Computed values

Lu$_{7}$GaW$_{8}$O$_{32}$ (C2, monoclinic) by r2SCAN+U -> calculated bandgap 1.36 eV
AgCu$_{3}$Al$_{4}$Te$_{8}$ (P1, triclinic) by an optimally tuned hybrid with spin-orbit coupling -> calculated bandgap 2.41 eV
Ir1 Nb1 O6 Sr2 (C2/m, monoclinic) by r2SCAN -> calculated bandgap 1.59 eV
LiY$_{18}$Cu$_{5}$Si$_{6}$S$_{42}$ (R3, rhombohedral) by r2SCANh -> calculated bandgap 2.78 eV
CdTi(BO$_{3}$)$_{2}$ (R$\bar{3}$, rhombohedral) by HSE06 -> calculated bandgap 4.47 eV
Ca$_{3}$NF$_{3}$ (Pm$\bar{3}$m, cubic), start: r²SCAN by GW (G0W0@r2SCAN) -> calculated bandgap 4.34 eV
Ge$_{2}$Ta$_{2}$O$_{7}$ (Cmc2$_{1}$, orthorhombic) by HSE06 -> calculated bandgap 3.06 eV
SnSb$_{2}$Te$_{3}$ (P$\bar{3}$m1, trigonal) by HSE06 -> calculated bandgap 0.00 eV
AgIrS$_{2}$ (P2$_{1}$/m, monoclinic) by DD-r2SCANH with spin-orbit coupling -> calculated bandgap 1.64 eV
MoBe$_{4}$Cd$_{3}$Sn$_{8}$P$_{16}$ (I$\bar{4}$, tetragonal) by HSE06 -> calculated bandgap 0.35 eV
NiSeO4 (Cmcm) by r2SCAN+U+rVV10 -> calculated bandgap 3.23 eV
zinc-blende mercury selenide by HSE06 -> calculated bandgap 0.00 eV [lab value: band gap 0.0 eV (zero-gap material)]